Relaxed structures from a DFT study of Al on Si's site next to Mg on Si's site in Si3N4 (P63/m)

They can include metastable forms, forms that only their symmetry keeps from distorting, and reference structures, such as a clean host or a free molecule. Many lattices were held, and may come from another functional. Learned potentials proposed many of the starting structures, and made any amorphous part.

A supercell with the defect (1 Al, 1 Mg, 96 N and 70 Si atoms, net moment 1 μB), relaxed in HSE06:
168
Lattice="0 -13.173 0 11.4082 -6.5865 0 -3.8027 6.5865 11.6245" pbc="T T T"
N 8.655 -15.377 0.723
Si 10.037 -14.326 0.727
N 5.248 -12.907 0.734
N 8.947 -11.218 0.731
N 1.394 -11.149 0.709
Si -0.202 -10.492 0.714
Si 7.386 -10.483 0.725
N -0.004 -8.783 0.728
N 7.612 -8.772 0.721
N 4.816 -8.72 0.724
Si 1.581 -8.096 0.72
Si 9.213 -8.115 0.72
Si 6.237 -7.735 0.721
N 1.34 -6.394 0.711
N 9.017 -6.385 0.721
N 5.324 -4.643 0.719
Mg 3.444 -3.816 0.7
N 1.025 -2.279 0.721
Al 2.373 -14.227 0.802
Si 5.474 -14.605 0.871
N 3.911 -2.021 1.526
N 10.411 -17.592 2.171
Si 7.914 -15.857 2.205
N 6.404 -15.05 2.229
N 9.962 -13.39 2.184
Si 5.169 -11.953 2.184
Si 9.782 -11.666 2.183
Si 2.192 -11.549 2.198
N 6.578 -10.957 2.188
N 3.802 -10.919 2.183
Si 4.011 -9.21 2.182
N 10.044 -8.564 2.176
N 2.422 -8.53 2.184
N 6.207 -6.797 2.188
Si 1.328 -5.483 2.199
Si 9.023 -5.446 2.174
Si 6.081 -5.083 2.215
N -0.046 -4.427 2.2
N 7.65 -4.388 2.201
Si 0.215 -2.728 2.161
N 2.263 -13.222 2.284
N 2.703 -4.561 2.308
N 3.846 -2.145 3.084
Si 5.498 -14.62 3.604
Si 10.045 -14.312 3.648
N 5.217 -12.931 3.631
N 8.962 -11.21 3.643
Si -0.221 -10.481 3.632
Si 7.394 -10.485 3.641
N -0.009 -8.78 3.633
N 7.611 -8.772 3.64
N 4.816 -8.737 3.645
Si 9.209 -8.111 3.625
Si 6.229 -7.741 3.649
N 9.024 -6.387 3.625
N 5.212 -4.59 3.639
Si 3.578 -4.026 3.571
N 1.029 -2.193 3.63
Si 2.329 -1.069 3.59
N 8.678 -15.376 3.669
N 1.386 -11.095 3.663
Si 1.579 -8.121 3.652
N 1.319 -6.425 3.673
Si 5.188 -11.995 5.095
Si 2.22 -11.632 5.073
N 3.81 -10.967 5.085
N 6.586 -10.982 5.094
Si 4.009 -9.248 5.097
N 2.426 -8.555 5.107
N -1.418 -6.786 5.098
N 6.192 -6.788 5.097
Si 1.382 -5.432 5.079
Si 8.99 -5.439 5.079
Si -1.592 -5.063 5.09
Si 6.02 -5.064 5.103
N 0.002 -4.389 5.095
N 2.802 -4.387 5.081
N 7.608 -4.395 5.085
Si 0.212 -2.679 5.083
Si 7.828 -2.686 5.09
N -1.372 -1.975 5.08
N 6.217 -1.971 5.069
N 2.412 -0.209 5.077
N -1.021 2.169 5.069
N 3.804 -2.191 6.432
N 8.609 -15.341 6.54
N 5.215 -12.962 6.534
N 1.381 -11.209 6.521
N 8.982 -11.202 6.542
Si -0.207 -10.505 6.513
Si 7.399 -10.496 6.546
N -0.004 -8.784 6.549
N 7.599 -8.781 6.541
Si 9.193 -8.11 6.532
Si -1.388 -7.743 6.543
N 1.432 -6.373 6.545
N 9.005 -6.389 6.521
N 5.183 -4.61 6.547
Si 3.6 -3.914 6.532
N 1.014 -2.173 6.536
Si 5.394 -1.509 6.53
Si 2.412 -1.158 6.524
N 4.807 -8.753 6.556
Si 1.586 -8.102 6.558
Si 6.218 -7.74 6.551
N -1.016 2.157 7.932
Si 5.184 -12.016 7.991
N 3.804 -10.976 7.984
N 6.586 -11.004 7.99
Si 3.991 -9.256 8.007
N 2.398 -8.566 8.029
N -1.403 -6.802 7.989
N 6.174 -6.794 7.999
Si 1.391 -5.432 7.997
Si -1.588 -5.075 7.993
Si 6.014 -5.068 8.003
N 0.006 -4.398 7.997
N 2.782 -4.39 7.984
N 7.602 -4.391 7.982
Si 0.202 -2.68 7.989
Si 7.811 -2.676 7.996
N -1.385 -1.985 7.981
N 6.216 -1.975 7.977
N 2.407 -0.21 7.972
Si -2.428 1.145 7.979
Si 2.214 1.519 7.97
Si 7.396 -10.511 9.441
N 7.575 -8.8 9.446
N -2.421 -4.598 9.434
N 5.159 -4.623 9.443
Si 3.59 -3.903 9.438
N 1.011 -2.162 9.434
N 3.805 -2.189 9.411
Si -2.24 -1.538 9.429
Si 5.401 -1.521 9.441
Si 2.419 -1.162 9.421
N -2.486 0.159 9.396
N 5.213 0.204 9.44
N 1.386 1.971 9.415
Si -0.243 2.626 9.413
N -2.807 4.422 9.441
N -0.023 -8.805 9.549
N 4.776 -8.74 9.466
Si 1.56 -8.112 9.493
Si -1.399 -7.735 9.463
Si 6.206 -7.743 9.453
N 1.436 -6.38 9.458
N -1.114 2.087 10.706
N -1.355 -6.747 10.847
Si 2.25 1.497 10.835
Si 5.201 -12.024 10.893
N 3.819 -10.974 10.874
N 6.598 -11.014 10.895
Si 3.994 -9.258 10.923
N 6.161 -6.8 10.902
Si 1.382 -5.401 10.891
Si -1.574 -5.051 10.884
Si 5.985 -5.076 10.901
N 0.012 -4.359 10.899
N 2.778 -4.377 10.89
N 7.558 -4.419 10.879
Si 7.821 -2.715 10.901
Si 0.203 -2.646 10.895
N -1.385 -1.957 10.887
N 6.231 -1.977 10.89
N 2.402 -0.217 10.878
Si -2.463 1.125 10.852
N 2.357 -8.584 10.992
